Calculated properties

Hf2VPt (space group P4/mmm) was studied in r²SCAN, where its density equals 14.16 g/cm³, its mean distance to the nearest neighbour equals 2.833 Å, its lattice constant a equals 3.291 Å, its lattice constant c equals 6.529 Å and its mean distance from the V site to its 8 nearest neighbours equals 2.824 Å.
Within HSE06, LiRuSi2O6 (space group R3, no. 146) is found to have a density of 5.136 g/cm³, a mean distance to the nearest neighbour of 1.796 Å, a lattice constant a of 4.823 Å, a lattice constant c of 12.53 Å and a mean distance from the Ru site to its 6 nearest neighbours of 2.017 Å.
Within r²SCAN, Rb2Au2HfTe4 (space group C2/m, no. 12) is found to have a density of 7.299 g/cm³, a mean distance to the nearest neighbour of 3.008 Å, a lattice constant a of 16.37 Å, a lattice constant b of 4.327 Å, a lattice constant c of 8.593 Å and a β of the conventional cell of 110.4 °.
LiNCO (space group R3m, no. 160) was studied in HSE06, where its density equals 1.840 g/cm³, its mean distance to the nearest neighbour equals 1.431 Å, its lattice constant a equals 3.278 Å, its lattice constant c equals 14.25 Å and its mean distance from the Li site to its 6 nearest neighbours equals 2.234 Å.
Within r²SCAN+rVV10, Sn2In2Te5 (space group P3m1, no. 156) (P3m1 order with 21% unlike pairs) is found to have a density of 6.465 g/cm³, a mean distance to the nearest neighbour of 2.990 Å, a lattice constant a of 4.327 Å and a lattice constant c of 35.02 Å.
SrLiBi (space group P-6m2) was studied in r²SCAN, where its density equals 5.521 g/cm³, its mean distance to the nearest neighbour equals 3.038 Å, its lattice constant a equals 4.777 Å, its lattice constant c equals 4.620 Å and its mean distance from the Li site to its 3 nearest neighbours equals 2.758 Å.
La2BiAlO6 (space group I4/m) was studied in HSE06, where its density equals 7.482 g/cm³, its mean distance to the nearest neighbour equals 2.052 Å, its lattice constant a equals 5.760 Å, its lattice constant c equals 8.159 Å and its mean distance from the Bi site to its 6 nearest neighbours equals 2.294 Å.
silver orthophosphate (Ag3PO4) (space group P-43m, no. 215) was studied in r²SCAN, where its density equals 6.091 g/cm³, its mean distance to the nearest neighbour equals 1.844 Å, its lattice constant a equals 4.850 Å and its mean distance from the O site to its first shell of neighbours equals 1.543 Å. Measurements on Ag3PO4 (cubic, P-43n) find a density of 6.37 g/cm³ (298 K).
MgSnSi2O6 (space group R-3, no. 148) (R3 order with 75% unlike pairs) was studied in r²SCAN+rVV10, where its density equals 3.945 g/cm³, its mean distance to the nearest neighbour equals 1.830 Å, its lattice constant a equals 4.742 Å and its lattice constant c equals 38.28 Å.
Within PBEsol, Ir7Al3 (space group C2/m, no. 12) is found to have a density of 17.13 g/cm³, a mean distance to the nearest neighbour of 2.516 Å, a lattice constant a of 13.40 Å, a lattice constant b of 4.076 Å, a lattice constant c of 5.246 Å and a β of the conventional cell of 105.2 °.
Within HSE06, MgVSbO6 (space group Cm, no. 8) is found to have a density of 4.620 g/cm³, a mean distance to the nearest neighbour of 1.829 Å, a lattice constant a of 9.534 Å, a lattice constant b of 3.727 Å, a lattice constant c of 6.517 Å and a β of the conventional cell of 114.6 °.
Within HSE06, YCr2AlO6 (space group R3, no. 146) is found to have a density of 5.086 g/cm³, a mean distance to the nearest neighbour of 1.965 Å, a lattice constant a of 5.123 Å, a lattice constant c of 13.61 Å and a mean distance from the Y site to its 6 nearest neighbours of 2.274 Å.
NaFe2BiO6 (space group R3, no. 146) (spins alternating (0001) planes) was studied in r²SCAN, where its density equals 6.678 g/cm³ and its mean distance to the nearest neighbour equals 1.957 Å.
Within r²SCAN, Hf5Cd4Al (space group P4/mmm, no. 123) is found to have a density of 11.20 g/cm³, a mean distance to the nearest neighbour of 2.998 Å, a lattice constant a of 3.030 Å, a lattice constant c of 22.11 Å and a mean distance from the Cd site to its first shell of neighbours of 3.194 Å.
Within HSE06, Hg4P6N12S (space group I-43m, no. 217) is found to have a density of 6.398 g/cm³, a mean distance to the nearest neighbour of 1.779 Å, a lattice constant a of 8.513 Å and a mean distance from the Hg site to its 3 nearest neighbours of 2.289 Å.
Ag3BiGa2Se6 (space group I-4, no. 82) was studied in HSE06, where its density equals 5.787 g/cm³, its mean distance to the nearest neighbour equals 2.522 Å, its lattice constant a equals 6.101 Å, its lattice constant c equals 35.34 Å and its mean distance from the Bi site to its 4 nearest neighbours equals 2.817 Å.
Within r²SCAN, Cu4Ga3Sn3 (space group P3m1, no. 156) is found to have a density of 7.594 g/cm³, a mean distance to the nearest neighbour of 2.539 Å, a lattice constant a of 4.122 Å, a lattice constant c of 12.18 Å and a mean distance from the Ga site to its 10 nearest neighbours of 2.844 Å.
In3AlN3As (space group P3m1) was studied in r²SCAN, where its density equals 6.019 g/cm³, its mean distance to the nearest neighbour equals 2.131 Å, its lattice constant a equals 3.566 Å, its lattice constant c equals 12.24 Å and its mean distance from the As site to its 4 nearest neighbours equals 2.570 Å.
Within r²SCAN, Ta7TiAu4 (space group I4mm, no. 107) is found to have a density of 16.53 g/cm³, a mean distance to the nearest neighbour of 2.820 Å, a lattice constant a of 4.755 Å, a lattice constant c of 18.68 Å and a mean distance from the Ti site to its 14 nearest neighbours of 3.039 Å.
Within r²SCAN+D3(BJ), Se (space group C2/m) is found to have a density of 4.806 g/cm³, a mean distance to the nearest neighbour of 2.349 Å, a lattice constant b of 5.113 Å, a β of the conventional cell of 90.31 ° and a mean distance from the Se site to its first shell of neighbours of 2.349 Å. Experiment gives Se (α, blue, hexagonal, P3121) a density of 4.79 g/cm³ (293 K).
Cs2LuScSe4 (space group R-3m, no. 166) was studied in HSE06, where its density equals 5.480 g/cm³, its mean distance to the nearest neighbour equals 2.993 Å, its lattice constant a equals 4.115 Å, its lattice constant c equals 49.69 Å and its mean distance from the Se site to its 3 nearest neighbours equals 2.805 Å.
Within PBEsol, Fe2Pt7 (space group P-31m, no. 162) is found to have a density of 18.90 g/cm³, a mean distance to the nearest neighbour of 2.665 Å, a lattice constant a of 4.740 Å, a lattice constant c of 6.668 Å and a mean distance from the Pt site to its 12 nearest neighbours of 2.742 Å.
Within r²SCAN, WIr2Co (space group Amm2, no. 38) is found to have a density of 19.00 g/cm³, a mean distance to the nearest neighbour of 2.636 Å, a lattice constant a of 4.312 Å, a lattice constant b of 5.432 Å, a lattice constant c of 9.361 Å and a mean distance from the W site to its 12 nearest neighbours of 2.688 Å.
Within r²SCAN, SrAgAs (space group I41md, no. 109) is found to have a density of 5.867 g/cm³, a mean distance to the nearest neighbour of 2.843 Å, a lattice constant a of 4.418 Å, a lattice constant c of 15.68 Å and a shortest distance from Ag to another atom of 2.577 Å.